First-principles data

Calculations on polar orthorhombic HfO2 (space group Pca2_1) with 3.12% of the cations replaced by Si and 3.12% by Ce (unstressed, one Hf30SiCeO64 special quasi-random structure, single-domain, long axis labelled 1, positive 3 along the polarization relative to the fluorite parent phase) with r²SCAN (remark: not checked against measurements) yield an effective thin-film piezoelectric constant d33,f, clamped in plane, along c of -3.68 pm/V.
With HSE06 on r2SCAN+rVV10 geometries, we obtain for F-for-N substitution at the (21-30) 180° domain wall of wurtzite-structure GaN (kinked IDB*, kink spacing 2½ cells, migrating by kink motion, charge state +2, one defect per 87 Å² of wall) (remark: not checked against measurements; uncorrected for its images' field, which can attract the wall) a defect–wall interaction energy, with attraction counted as positive of 0.352 eV and a magnitude of ΔE between the domains on either side of the wall of 0.000 eV.
Calculations on a C atom (bonded to 2 C and Si) of intact adsorbed SiPh(OMe)3 on dried non-crystalline SiO2 with strained, surface-exposed Si and free OH at an areal density of 1.4 nm⁻² (at a coverage of 0.69/nm²) with r2SCAN ΔSCF on r2SCAN+rVV10 geometries (remark: its lab check passed, but had no case like this; one small patch, and a learned potential made the glass; the surface is metastable, as it has a lower form; at best metastable, as a reacted form is lower) yield a C 1s binding energy (referenced to the vacuum level of the adsorbate-free surface, calibrated to one measured line) of 290.47 eV.
Calculations on (111)-oriented polar orthorhombic ZrO2 (space group Pca2_1) between short-circuited (0001)-oriented ruthenium electrodes (10 cation layers thick, hcp Ru strained to match the film, abrupt interfaces, single domain, polarization relative to cubic fluorite) with RPBE on r2SCAN+rVV10 geometries (remark: the same calculation in r2SCAN+rVV10 missed its lab check; includes any change in the interface's bonding) yield a switching-induced shift of the electron injection barrier (P away from minus toward the electrode) of -0.22 eV.
Calculations on a C atom (in C5O5W; bonded to O and W; C-O 1.14 Å, C-W 2.05 Å) of the adsorbed product of the step W(CO)6 → W(CO)5* + CO* on adsorbate-free Pt(111) (at a coverage of 0.94/nm²) with r2SCAN on r2SCAN+rVV10 geometries (remark: the program warned about the relaxation's electronic state; the product may have lower forms) yield a ground-state Bader charge of C of 0.88 e, a final-state partial charge on C from Bader analysis, including the charge of the core hole of 0.23 e and a core-hole-induced increase in the adsorbate's Bader electron count (overestimates CT) of 0.93.
Calculations on CH3O adsorbates on θ-CuAl2(101) with Al/Cu termination (periodic surface cell of 1.41 square nanometres) with rev-vdW-DF2 yield an electron work function at a surface coverage of 0.7 nm⁻² of 4.34 eV, a mean net charge per adsorbate from Bader analysis, coverage 0.7 per nm² of -0.81 e, an electron work function at a surface coverage of 7.1 nm⁻² of 2.73 eV and a mean net charge per adsorbate from Bader analysis, coverage 7.1 per nm² of -0.90 e.
With DFT-LDA, we obtain for a (110) superlattice of perovskite CaTiO3 and CaHfO3 (1 and 1 cation planes in turn, stress-free) (remark: not checked against measurements) a ΔE_f w.r.t. 0.5 CaTiO3 + 0.5 CaHfO3 (both perovskite) of 89.4 meV per formula unit.
Calculations on cleavage on the (0001) plane of MoSi2 (space group P6222) (C40 structure, cut between atomic planes 2.19 Å apart, with Mo and Si outermost on both sides) with r²SCAN (remark: treated as a metal, though r2SCAN gives it a small gap) yield a traction at a rigid opening displacement of 0.15 Å of 21.0 GPa, a traction at a rigid opening displacement of 0.3 Å of 31.8 GPa, a traction at a rigid opening displacement of 0.45 Å of 35.4 GPa, a traction at a rigid opening displacement of 0.5 Å of 35.6 GPa, a traction at a rigid opening displacement of 0.6 Å of 34.9 GPa and a traction at a rigid opening displacement of 0.8 Å of 31.2 GPa.
Calculations on a C atom (in C2H6N; bonded to 3 H and N; one of 2 alike) of the adsorbed product of the step Ti(NMe2)4 → Ti(NMe2)3* + NMe2* on adsorbate-free Cu(100) (at a coverage of 0.99/nm²) with RPBE ΔSCF on r2SCAN+rVV10 geometries (remark: not checked against measurements; the product may have lower forms) yield a core-level C 1s binding-energy shift (relative to C bonded to 3 H and N in gaseous Ti(NMe2)4, a mean over 8 such atoms, after adding the adsorbate-free surface's work function) of -1.15 eV.
With RPBE at r2SCAN's lattice, we obtain for boron replacing silicon complexed with antisite carbon on the silicon sublattice (B_{Si}–C_{Si}) in 3C-CSi (space group F-43m) (3C polytype, charge 0, Cs symmetry, local vibrational mode: the highest of 6, mostly of atoms other than the defect's C and B, in a phonon gap) (remark: its lab check passed, but had no case like this) an ω_harm of 712 cm^-1.
Calculations on WOF4(ads) → WOF3(ads) + F(ads) on tetragonal WSi2(112) (Si termination, F precoverage 14.5 nm⁻²) (periodic surface cell of 1.24 square nanometres) with rev-vdW-DF2 (remark: the layer has a lower arrangement that the search missed; the surface itself rearranges; the layer rearranges into a higher form than its reference, and a lower one may exist; may include a further rebuilding of the surface) yield a tungsten-fluorine distance in the activated complex (bond being broken) of 2.04 angstrom, a rigid-slab imaginary frequency at the first-order saddle point, given as a positive number of 38 cm^-1, a net adsorbate charge at the transition state from Bader analysis of -0.24 e and a ZPE difference between transition state and initial state of -0.02 eV.
With r2SCAN+rVV10, we obtain for the reaction Ti(NMe2)4 → Ti(NMe2)3* + NMe2* (dissociative adsorption) on bare GaAs film surface, (110) orientation (1.35 nm² simulation cell) (remark: the saddle covers only a later part of the step; the saddle may be that of another motion) a ΔZPE‡ (transition state minus adsorbed state) of -0.03 eV and a ZPE contribution to the saddle-point energy relative to the separated reactants of 0.03 eV.
Calculations on the reaction HCl(g) → HCl(surface, split or whole) on hydroxylated MgO (111) facet (initially 13.1 bridging OH/nm²) at a surface uptake of 6.6 HCl/nm² (in-plane supercell area: 0.92 nm2) with rev-vdW-DF2//r2SCAN+rVV10 (remark: not checked against measurements; a rebuilt layer, which a real surface needn't reach) yield a ΔE_r averaged over coverage from 0 to this value of -0.80 eV and an interval-averaged reaction energy (coverage from 4.4/nm² to the current coverage) of -0.84 eV.
Calculations on gaseous AlH3 (name: aluminium trihydride) with binary-encounter-Bethe (BEB) theory on G0W0 levels//ωB97X-D3(BJ) (remark: not checked against measurements) yield a σ_ion (total, electron impact, 12 eV) of 0.111 Å², a σ_ion (total, electron impact, 15 eV) of 0.950 Å², a σ_ion (total, electron impact, 20 eV) of 2.41 Å², a σ_ion (total, electron impact, 30 eV) of 3.97 Å², a σ_ion (total, electron impact, 50 eV) of 4.73 Å² and a σ_ion (total, electron impact, 70 eV) of 4.62 Å².
With r²SCAN, we obtain for an O atom (bonded to 1 In and 2 Ga; 2.90 Å from the defect) at an O vacancy (charge +2; the missing O was bonded to 1 In and 2 Ga; nearest metals Ga at 2.1 Å, In at 2.1 Å, Ga at 2.6 Å, Ga at 3.0 Å and In at 3.5 Å) in amorphous In-Ga-Zn oxide (In:Ga:Zn = 1:4:1) (remark: such values missed their lab check; a learned potential made the glass) an electric quadrupole coupling constant C_Q of the O-17 nucleus of 5.31 MHz and an asymmetry η_Q of the quadrupole coupling tensor of 0.35.
With LAK on r2SCAN geometries, we obtain for an In atom (neighbours O at 2.08, 2.10, 2.13, 2.19 and 2.31 Å; nearest metal Ga at 3.03 Å; 5.51 Å from the defect) at an O vacancy holding one H (charge 0; as H on metal; the missing O was bonded to 1 In and 2 Ga; nearest metals Ga at 1.8 Å, Ga at 2.0 Å, In at 2.5 Å, In at 2.6 Å and Ga at 3.5 Å) in amorphous oxide with a metal composition of In:Ga:Zn = 2:3:1 (remark: a learned potential made the glass; it may ionize in a larger cell; this form is never the stable one in HSE06) a s-projected atomic spin population (PAW sphere) of 0.011 electrons, a p spin population ρ_p inside the atom's PAW sphere of 0.002 electrons and a n_d↑ − n_d↓ in the atom's PAW sphere of 0.000 electrons.
With HSE06+D3(BJ), we obtain for a vacancy on a Mo site near the interface of amorphous HfO2 on monolayer MoS2 (distance 3.1 Å from interface 2 into the MoS2 monolayer, site bonded to 6 S atoms) (remark: one site in one model; a metastable level; the carrier is trapped on other atoms nearby; this method missed its lab check) a Franck–Condon level for the 0 → -1 charge change, measured up from the VBM of monolayer MoS2 of 1.12 eV, a structural relaxation energy after vertical charging, q = 0 to q = -1 of 0.22 eV, a Franck–Condon level for the -1 → 0 charge change, measured up from the VBM of monolayer MoS2 of 0.72 eV, a structural relaxation energy after vertical charging, q = -1 to q = 0 of 0.18 eV and a total mass-weighted displacement, 0/-1 of 1.5 amu^½ Å.
Calculations on the F dopant at the O site of amorphous In-Zn-O with cation ratio In:Zn = 1:2 (at an O site originally bonded to Zn at 1.93 Å, Zn at 2.07 Å, Zn at 2.07 Å, Zn at 2.15 Å, Zn at 2.16 Å, Fermi level at the conduction band minimum, against ½F2 and ½O2) with HSE (remark: a learned potential made the glass; not checked against measurements; one site in one model) yield an E_f (q = +1) of -1.31 eV.
Calculations on an O atom (bonded to 1 In, 1 Ga and 1 Zn; to 1 In, 1 Ga and 2 Zn without the defect; 1.76 Å from the defect) at interstitial H (charge -1; as a hydroxyl; nearest metals Zn at 2.3 Å, Zn at 2.4 Å, Zn at 2.5 Å, In at 2.9 Å and Zn at 2.9 Å) in amorphous oxide with a metal composition of In:Ga:Zn = 5:1:6 with r²SCAN (remark: such values missed their lab check; a learned potential made the glass; it may ionize in a larger cell; metals trap two of the electrons, and in HSE06 such forms are almost never as stable as charge +1; includes a lasting rearrangement of the glass) yield an electric quadrupole coupling constant C_Q of the O-17 nucleus of 4.87 MHz and an asymmetry η_Q of the quadrupole coupling tensor of 0.10.
With harmonic transition-state theory on rev-vdW-DF2, we obtain for CH3CH2CH2(ads) → CH3CHCH2(ads) + H(ads) on Al/Cu-terminated η2-CuAl(001) in the b < c < a axis setting (remark: this method missed its lab check on barriers) a 200 °C forward rate constant, log10(k/s⁻¹) of 2.1, a 300 °C forward rate constant, log10(k/s⁻¹) of 4.0, a 400 °C forward rate constant, log10(k/s⁻¹) of 5.4 and a log10(k_rev/s⁻¹) at 300 °C, per site at unit coverages of 5.1.
Calculations on Bi on Ti's site in tetragonal BaTiO3 (space group P4mm) with DD-RSH-CAM (remark: the perfect host is probably unstable at 0 K; spin-orbit coupling matters here, and is left out; this method missed its lab check) yield a (+/-) defect level above the top of the valence band of 2.33 eV and a (+/-) defect level below the bottom of the conduction band of 1.98 eV.
Calculations on V_Ge near the HfO2/Ge(001) interface (0.5 Å into the Ge from interface 1, the upper (001) face of Ge against HfO2, at a site bonded to 2 Ge + 2 O) with HSE (remark: one site in one model; one charge is only metastable; includes a wider rearrangement of the stack; not converged with the cell's size; this method missed its lab check; includes rebonding) yield a total mass-weighted displacement, -1/-4 of 36.0 amu^½ Å.
With RPBE, we obtain for Au adatom at a close-packed V(110) step (remark: the program warned about an electronic state) a relative energy of the lower-edge step site (terrace = 0) of -0.168 eV.
Calculations on the aqueous scission of the silicon–germanium bond in Si(OH)3-GeH3 (a molecular model for SiGe) by HF in the presence of H3O⁺ (reactants plus 3 explicit H2O, preformed etchant complex conc. 1 M, associative mechanism) with ωB97M-V/SMD//B3LYP-D4 (remark: this method missed its lab check; ωB97M-V's barriers for Ge and SiGe are far above those from measured etch rates) yield a ΔG‡ component at 25 °C from the electronic energy in vacuum of 72.6 kJ/mol, an implicit solvation term in ΔG‡ (25 °C) of -67.8 kJ/mol, a ΔZPE term of the free-energy barrier ΔG‡ at 25 °C of 14.7 kJ/mol, a thermal enthalpy correction to ΔG‡ (excluding ZPE) at 25 °C of -0.3 kJ/mol and an entropic contribution (−TΔS‡) to the Gibbs free energy of activation at 25 °C of 53.8 kJ/mol.